DFT results

With optB88-vdW, we obtain for a 2D sheet of monoclinic Sn<sub>3</sub>S<sub>2</sub>Se<sub>3</sub>Te (space group Cm) (2-layer-thick film) a cleavage energy E<sub>cl</sub> of 0.34 J m-2.

Calculations on a sheet of ZrTiSe3Te (space group Pm) (1 layer) with PBE+D3(BJ) yield a cleavage energy E<sub>cl</sub> of 0.51 J m-2.

With PBE+D3(BJ), we obtain for a sheet of HfNbSe4 (space group P2/m) (1 layer) a cleavage energy E<sub>cl</sub> of 0.54 J m-2.

With PBE+D3(BJ), we obtain for a 2D sheet of monoclinic SbNbS<sub>4</sub> (space group P2/m) (1L nanosheet) a cleavage energy E<sub>cl</sub> of 0.41 J m-2.

With PET-MAD-S 1.6+D3(BJ) (machine-learned potential), we obtain for a sheet of Ga2SeS (space group P3m1) (3 layers) a cleavage energy E<sub>cl</sub> of 0.31 J m-2.

With r²SCAN+D3(BJ), we obtain for a 2D sheet of monoclinic SnGeSe<sub>4</sub> (space group P2/m) (1L nanosheet) a cleavage energy E<sub>cl</sub> of 0.31 J m-2.

With PBE+D3(BJ), we obtain for a 2D sheet of rhombohedral Sb<sub>2</sub>Se<sub>2</sub>Te (space group R3m) (2-layer-thick film) a cleavage energy E<sub>cl</sub> of 0.48 J m-2.

With PBE+D3(BJ), we obtain for a 2D sheet of rhombohedral gallium monosulfide (space group R-3m) (1L nanosheet) a cleavage energy E<sub>cl</sub> of 0.30 J m-2.

Calculations on a 2D sheet of tetragonal SnCuO<sub>2</sub> (space group P4mm) (2-layer-thick film) with LDA (remark: doubtful) yield a cleavage energy E<sub>cl</sub> of 0.45 J m-2.

Calculations on a 2D sheet of alpha-germanium(II) selenide (space group Pnma) (2-layer-thick film) with rev-vdW-DF2 (remark: doubtful) yield a cleavage energy E<sub>cl</sub> of 0.47 J m-2.

Calculations on a 2D sheet of alpha-tin(II) oxide (space group P4/nmm) (2-layer-thick film) with r²SCAN+rVV10 yield a cleavage energy E<sub>cl</sub> of 0.52 J m-2.

With PBE+D3(BJ), we obtain for a 2D sheet of CdI2-type magnesium diiodide (2-layer-thick film) a cleavage energy E<sub>cl</sub> of 0.22 J m-2.

Calculations on a 2D sheet of monoclinic Bi<sub>5</sub>SbSeTe<sub>8</sub> (space group Cm) (2-layer-thick film) with PBE+D3(BJ) yield a cleavage energy E<sub>cl</sub> of 0.43 J m-2.

Calculations on a sheet of rhombohedral Bi2Se3 (space group R-3m) (3 layers) with MACE-MPA-0+D3(BJ) (machine-learned potential) yield a cleavage energy E<sub>cl</sub> of 0.37 J m-2.

With PET-MAD-S 1.6+D3(BJ) (machine-learned potential), we obtain for a sheet of In2SeS (space group R3m) (2 layers) a cleavage energy E<sub>cl</sub> of 0.31 J m-2.

Calculations on a sheet of 1T-SnSe2 (space group P-3m1) (1 layer) with PBE+D3(BJ) yield a cleavage energy E<sub>cl</sub> of 0.37 J m-2.

With PBE+D3(BJ), we obtain for a 2D sheet of monoclinic LiAuI<sub>4</sub> (space group P2<sub>1</sub>/c) (2-layer-thick film) a cleavage energy E<sub>cl</sub> of 0.31 J m-2.

Calculations on a 2D sheet of monoclinic Zr<sub>2</sub>Se<sub>3</sub>S (space group Cm) (1L nanosheet) with PBE+D3(BJ) yield a cleavage energy E<sub>cl</sub> of 0.44 J m-2.

Calculations on a 2D sheet of orthorhombic lead monoselenide (space group Cmcm) (2-layer-thick film) with LDA yield a cleavage energy E<sub>cl</sub> of 0.47 J m-2.

Calculations on a 2D sheet of rhombohedral Sb<sub>2</sub>SeTe<sub>2</sub> (space group R3m) (2-layer-thick film) with PBE+D3(BJ) yield a cleavage energy E<sub>cl</sub> of 0.50 J m-2.

With MACE-MPA-0+D3(BJ) (machine-learned potential), we obtain for a 2D sheet of orthorhombic diantimony triselenide (space group Pnma) (1L nanosheet) a cleavage energy E<sub>cl</sub> of 0.52 J m-2.

With rev-vdW-DF2, we obtain for a sheet of SnMgO2 (space group Aem2) (1 layer) a cleavage energy E<sub>cl</sub> of 0.42 J m-2.

Calculations on a 2D sheet of hexagonal SnSSe (space group P6<sub>3</sub>mc) (1L nanosheet) with PET-OMat-S+D3(BJ) (machine-learned potential) yield a cleavage energy E<sub>cl</sub> of 0.35 J m-2.

With PBE+D3, we obtain for a 2D sheet of tetragonal Ge<sub>2</sub>CO<sub>2</sub> (space group I-4m2) (2-layer-thick film) a cleavage energy E<sub>cl</sub> of 0.39 J m-2.